Calculated properties

crystal & space group & system & theory & remark & result \\
\hline
wurtzite-type AlN with La substituting 8.33% of the cations in c-axis-oriented columns & - & variable-cell relaxation to zero stress, Al$_{44}$La$_{4}$N$_{48}$ supercell & LDA & the same calculation in r2SCAN+rVV10 missed its lab check & electromechanical coupling kt² 3.7 % \\
a-Si$_{3}$N$_{4}$ slab terminated by NH$_{2}$ (4.3 nm⁻²) and NH (4.3 nm⁻²) & - & reaction NH2* + AcOH → OAc* + NH3 (AcOH = acetic acid), 10 Pa gas pressure, 1.16 nm² cell & transition-state theory on ωB97M-V//r²SCAN+rVV10 & r2SCAN+rVV10 missed its lab check on sticking probabilities; an unconfirmed saddle; its edge-sharing tetrahedra may be unusually reactive; one patch of a glass that a learned potential made; the slab has a lower form; with estimated vibrations & Arrhenius activation energy of the reaction from the adsorbed state (250 °C) 0.81 eV; log10 of the rate constant of the reaction from the adsorbed state in s⁻¹ (250 °C) 5.4; log10 of the reverse rate constant in s⁻¹ (250 °C) 3.5; log10 of the reaction probability per collision (250 °C) -4.4 \\
H/Si(111) (1 ML, on-top sites) & - & ordered monolayer of the alkene C8H8 (Si-H* + R-CH=CH2 → Si-CH2CH2R*, R = phenyl), 3.91 × 10¹⁴ molecules/cm², 2 per cell & rev-vdW-DF2 & this kind of calculation missed its lab check; such changes were mostly too negative & change in work function on coating (the step in the vacuum level, with no band bending) -0.51 eV \\
hexagonal Ba$_{5}$Ga$_{5}$Sn & #187 & structure optimized with r2SCAN & LAK & - & product ρλ of resistivity and mean free path (constant mean free path, along a) 36.1 ×10⁻¹⁶ Ω m²; product ρλ of resistivity and mean free path (constant mean free path, along c) 43.5 ×10⁻¹⁶ Ω m²; product ρλ of resistivity and mean free path (constant mean free path, from the conductivity's mean over directions) 38.3 ×10⁻¹⁶ Ω m² \\
CHF$_{2}$CF$_{2}$⁺ + CHF$_{2}$ + 2e⁻ channel in electron ionization of gas-phase CHF$_{2}$CF$_{2}$CHF$_{2}$ & - & parent molecule: 1,1,2,2,3,3-hexafluoropropane & ωB97M-V//ωB97X-D3(BJ) & - & thermochemical threshold energy at 0 K 12.77 eV \\
one absorbed water molecule (undissociated or split into a hydroxyl pair) in an amorphous oxide with cation ratio In:Ga:Zn = 3:1:2 & - & at a site beside a void where it rests at charge 0 as two hydroxyls, with O bonded to Zn at 1.90 Å, Zn at 1.96 Å, and O bonded to Zn at 1.93 Å, Zn at 2.04 Å, Zn at 2.13 Å & r2SCAN & a learned potential made the glass; not checked against measurements, and a related check on crystals missed; one site in one model; includes a lasting rearrangement of the glass & energy as two hydroxyls less that as the whole molecule -1.20 eV \\
AsGa & - & complex formed by N on the As site and a missing Ga atom, charge -3, atom: As with 3 Ga at 2.41 to 2.42 Å, 2.2 Å from the defect & HSE06 ΔSCF on r²SCAN geometries & such values missed their lab check; one k-point can split like atoms by about 0.3 eV & core-level As 3d binding-energy shift (relative to the perfect crystal) -1.37 eV \\
α-cristobalite SiO$_{2}$(101) with a single-silanol density of 4.9 nm⁻² & - & band of the C-C stretch of CH bonded to two C and Hf (the higher in wavenumber of 2 such; 2 modes per cell) at the reacting site after the step O-Hf(C5H5)(NMe2)2* → O-HfH(C5H5)(NMe2)* + MeN=CH2 (earlier: HfCp(NMe2)3 binds at O-H and loses NMe2 as HNMe2), 1.6 nm² per periodic cell & r²SCAN+rVV10 & the product may have lower forms & mean length of the stretching bonds 1.416 Å; Cartesian force constant between the bond's two atoms (along the bond) 29.0 eV/Å²; share of the named motion in the band 72 % \\
aqueous equilibrium [TeO(OH)2(H2O)2] + Cl⁻ + H⁺ ⇌ [TeCl(OH)3(H2O)2] & - & - & r²SCAN-D4/SMD//B3LYP-D4 with 12 explicit outer waters & not checked against measurements, and ωB97M-V/SMD's mean absolute error on binding constants is 1.8 log units & log10 of the equilibrium constant at 25 °C 2.5 \\
clean TiN(100) surface & - & reaction [CH3O]* + HfCl4 → Cl* + [CH3O]HfCl3 at a full inhibitor layer of trimethoxy(propyl)silane (bound by Si(nPr)(OMe)3 → SiC5H13O2* + CH3O*; 1.7 per nm²), in-plane cell area 1.78 nm² & rev-vdW-DF2//r²SCAN+rVV10 & not checked against measurements; from a constrained structure, not a true saddle; the top may be a constrained point on the way into the layer & transition-state energy (relative to the separated reactants) -0.23 eV \\
second transition state of NH$_{3}$-aided water attack on the silicon nitride model cluster SiF$_{3}$-N(SiH$_{3}$)$_{2}$ in aqueous solution (Si–N cleavage pathway) & - & 3 further explicit waters, etchant at 1 mol/L, associative path; at this point: 2 H transfers & B3LYP-D4/C-PCM & - & Si-N distance (bond to the leaving group) 1.739 Å; magnitude of the imaginary frequency 498 cm-1 \\
a-InGaZnO (In:Ga:Zn = 3:1:1) & - & In atom (neighbours O at 2.06, 2.07, 2.12, 2.12 and 2.40 Å; nearest metal Ga at 3.17 Å; 3.98 Å from the defect) at an O vacancy holding one H (charge 0; as H on metal; the missing O was bonded to 3 In and 1 Ga; nearest metals Ga at 1.6 Å, In at 2.3 Å, In at 2.5 Å, In at 3.6 Å and Ga at 3.8 Å) & HSE06 on r²SCAN geometries & not checked against measurements; a learned potential made the glass; it may ionize in a larger cell; this method's Ga and In couplings were 30 to 70% too small in two measured radicals; the isotropic part lacks core polarization; this form is never the stable one in HSE06 & isotropic ¹¹⁵In hyperfine coupling 141 MHz; principal ¹¹⁵In hyperfine value (smallest in size) 137 MHz; principal ¹¹⁵In hyperfine value (middle in size) 137 MHz; principal ¹¹⁵In hyperfine value (largest in size) 148 MHz \\
bare Cu(111) surface & - & reaction MoCl5 → MoCl4* + Cl* at a full inhibitor layer of acetic acid (bound by AcOH → C2H3O2* + ½ H2; 6.7 per nm²), less one molecule per cell,, in-plane cell area 1.48 nm² & r²SCAN+rVV10 & not checked against measurements; the inhibitors move aside, over an unknown barrier & reaction energy (from the separated reactants to the adsorbed products) -2.79 eV \\
AlBrI$_{3}$ adsorbed on the Al/Sc termination of Al$_{3}$Sc(111) & - & - & optB88-vdW//rev-vdW-DF2 & the same calculation in rev-vdW-DF2 missed its lab check; some starts fell apart, so it may be short-lived & formation energy (against Al(s), HBr(g), HI(g) and H2(g)) -6.62 eV \\
gaseous AlBr3(OMe2) & - & name: tribromo(dimethyl ether)aluminium & binary-encounter-Bethe (BEB) theory on Hartree-Fock orbitals with an ωB97M-V threshold & not checked against measurements & total electron-impact ionization cross section at 100 eV 19.9 Å²; total electron-impact ionization cross section at 200 eV 15.2 Å²; total electron-impact ionization cross section at 500 eV 8.72 Å²; total electron-impact ionization cross section at 1000 eV 5.23 Å² \\
gas-phase reaction Al(CH3CH(CH3)O)(CH3)2 + SiH(OSiH3)3 → Al(Si(OSiH3)3)(CH3CH(CH3)O)(CH3) + CH4 & - & second reactant: a molecular model of a hydride; surface modeled: silica & transition-state theory with Eckart tunneling on PBE0-D3(BJ)//ωB97X-D3(BJ) & not checked against measurements; another of the model's groups binds in the highest saddle, which may lie too low & log10 of the rate constant in cm³ molecule⁻¹ s⁻¹ (100 °C, high-pressure limit) -34.0; log10 of the rate constant in cm³ molecule⁻¹ s⁻¹ (200 °C, high-pressure limit) -30.4; log10 of the rate constant in cm³ molecule⁻¹ s⁻¹ (300 °C, high-pressure limit) -28.0; log10 of the rate constant in cm³ molecule⁻¹ s⁻¹ (400 °C, high-pressure limit) -26.2 \\
low-density amorphous structure of InGaZnO$_{4}$ at 4.75 grams per cubic centimetre & - & O atom (bonded to 1 In and 2 Ga; 2.91 Å from the defect) at an O vacancy holding one H (charge -1; as H on metal; the missing O was bonded to 1 In, 1 Ga and 2 Zn; nearest metals Zn at 1.7 Å, Ga at 2.0 Å, Zn at 2.3 Å, In at 2.5 Å and Zn at 3.2 Å) & LAK on r²SCAN geometries & such values missed their lab check; a learned potential made the glass; it may ionize in a larger cell; metals trap two of the electrons, and in HSE06 such forms are almost never as stable as charge +1 & quadrupole coupling C_Q of ¹⁷O 5.76 MHz \\
beta-ZrF$_{4}$ (100) & - & ligand transfer F* + AlCl3 → Cl* + AlFCl2, which hands Cl to a top Zr atom (originally bonded to 6 F), 1.54 nm² slab cell & HSE06-D3(BJ)//r²SCAN+rVV10 & not checked against measurements & adsorption energy before reaction (negative if bound) -1.65 eV; reaction energy (from the separated reactants to the separated products) 0.02 eV; reaction energy (from the separated reactants to the adsorbed products, before desorption) -1.72 eV; desorption energy of the gaseous product 1.74 eV \\
α-GeTe & #160 & Sc on the Ge site & r²SCAN+rVV10 & - & distance from the Sc atom to its nearest neighbour, Te (charge +1) 2.95 Å; displacement of the Sc atom from the lattice site (charge +1) 0.35 Å \\
cubic LuRu & #221 & monocrystalline with (001) top facet, current flow along [100], zero surface specularity & r²SCAN + a Boltzmann size-effect model & not checked against measurements; its bulk resistivity comes from a calculation that missed its lab check & square-wire resistivity at 295 K (5 nm wide) 16.7 μΩ cm; square-wire resistivity at 295 K (10 nm wide) 11.8 μΩ cm; square-wire resistivity at 295 K (20 nm wide) 9.27 μΩ cm \\
intermediate of the gas-phase silylation Ir(Me-amd)(CO)2 + SiH4 → Ir(SiH3)(CO)2 + HMe-amd & - & singlet, whose only reacting bonds are the old Ir-N and the new Ir-Si; HMe-amd: N,N'-dimethylacetamidine, Me-amd: N,N'-dimethylacetamidinate & r²SCAN-D4//ωB97X-D3(BJ) & not checked against measurements & enthalpy at 298 K relative to the separated reactants -50.1 kJ/mol \\
InP(001)-(2×2):H & - & reaction InCH3(g) → InCH3* (adsorption of a growth species), one H on each dimer, 1.39 nm² cell & HSE06-D3(BJ)//r²SCAN+rVV10 & its k-points omit Γ, so the gap may be too wide & computed gap of the thin slab with its surface states (before adsorption) 1.89 eV; highest occupied level of the slab (before adsorption, relative to vacuum) -5.30 eV; lowest unoccupied level of the slab (before adsorption, relative to vacuum) -3.40 eV; computed gap of the thin slab with its surface states (with the molecule adsorbed) 1.66 eV; highest occupied level of the slab (with the molecule adsorbed, relative to vacuum) -5.09 eV; lowest unoccupied level of the slab (with the molecule adsorbed, relative to vacuum) -3.42 eV \\
the reaction cyclo[CH(O)CHCHCHCHCH]* → C6H6* + O* on Rh(211) & - & - & harmonic transition-state theory on rev-vdW-DF2 & this method missed its lab check on barriers & log10 of the forward rate constant in s⁻¹ (200 °C) 6.7; log10 of the forward rate constant in s⁻¹ (300 °C) 7.8; log10 of the forward rate constant in s⁻¹ (400 °C) 8.7; log10 of the backward rate constant in s⁻¹ (300 °C, per site at unit coverages) -2.8 \\
gaseous TeHI & - & name: hydridoiodotellurium & B2GP-PLYP-D3(BJ)//ωB97X-D3(BJ) & not checked against measurements; probably a little low, as the bonds to iodine come out too short & vertical electron affinity 0.84 eV; anion vertical detachment energy 2.47 eV \\
P63mc ZnO containing 2.6×10²¹ cm⁻³ of In_Zn substitutional defects (6.25% of Zn sites) & - & periodic neutral impurities, r2SCAN lattice of the undoped host, spin-orbit coupling neglected & TASK on r²SCAN geometries & the same calculation in HSE06 missed its lab check & computed change in the band gap on doping (between the host-like band edges) -0.415 eV \\
bare TiN(100) versus amorphous Al2O3 with 7.2 OH per nm² & - & initial uptake of WF6 after the inhibitor acetic acid (100 Pa; a full layer wherever it stays), precursor at 10 Pa & transition-state theory on r²SCAN+rVV10 (no better than guessing on published processes) & this method missed its lab check on sticking probabilities; first steps on ideal surfaces, not a film's selectivity; one patch of a glass that a learned potential made; the limits are for a further step that takes 1 s or no time; the slab has a lower form; this approach missed its lab check on selectivity; uptake on TiN(100) is rough & lower limit of log10 of the uptake rate on TiN(100) over that on Al2O3 (250 °C) 3.6; upper limit of log10 of the uptake rate on TiN(100) over that on Al2O3 (250 °C) 17.0 \\
stack of MoS2, WS2 and WS2 (bottom to top) in AbA BcB CbC stacking & - & stacking listed bottom to top, anions in uppercase, layers strained to a common in-plane lattice constant & optB86b-vdW & not checked against measurements & computed band gap 1.0 eV \\
bare Co(0001) & - & surface Co atom (bonded to 9 Co, and to 2 F of the adsorbate; 0.2 Å above the adsorbate-free surface's top heavy atom) beside reacted NF3 (split into N (on Co) and 3 × F (on Co)), coverage 1.19 per nm² & RPBE ΔSCF on r²SCAN+rVV10 geometries & its lab check passed, but had no case like this; its calibration, in a metal, may not carry over; other products may be lower; about the mean of a spin-split line & core-level Co 2p3/2 binding energy (from the Fermi level, calibrated to one measured line) 778.00 eV \\
hexagonal B$_{2}$Ti & #191 & $\mathrm{H_{i}}$ migration, along [001], the slowest diffusion direction, tunneling neglected & PBEsol + harmonic transition-state theory on rescaled r²SCAN geometries and vibrations & not checked against measurements & log10 of the diffusivity in m²/s (100 °C) -27.8; log10 of the diffusivity in m²/s (400 °C) -18.0; log10 of the diffusivity in m²/s (800 °C) -13.5; activation energy of diffusion (Arrhenius slope at 400 °C) 1.63 eV; log10 of the diffusion prefactor D0 in m²/s (400 °C) -5.8 \\
HfO$_{2}$ (Pbcn, SG 60) with titanium at 37.5% of cation sites & - & cell and ions relaxed to zero stress, single Hf$_{20}$Ti$_{12}$O$_{64}$ SQS cell & r2SCAN & not checked against measurements & energy relative to the monoclinic phase 4.6 meV per formula unit \\
solid Hf(hmds)(C5H5)Cl2 & - & molecular crystal, SG P$\bar{1}$, 2 f.u./primitive cell, hypothetical packing modeled on the Ti analog & r²SCAN+rVV10//rev-vdW-DF2 & the same calculation in rev-vdW-DF2 missed its lab check on differences between like compounds & static sublimation energy (no vibrations) 122.2 kJ/mol; sublimation enthalpy at 298 K (estimated as the static energy minus 2RT) 117.3 kJ/mol \\
amorphous In-Ga-Zn oxide (In:Ga:Zn = 4:1:1) & - & In atom (bonded to 6 O; 2.11 Å from the defect) at an O vacancy (charge +2; the missing O was bonded to 3 In and 1 Ga; nearest metals Ga at 1.6 Å, In at 2.1 Å, In at 2.5 Å, In at 2.8 Å and In at 3.3 Å) & LAK on r²SCAN geometries & such values missed their lab check, which had only other elements; a learned potential made the glass & quadrupole coupling C_Q of ¹¹⁵In -113 MHz \\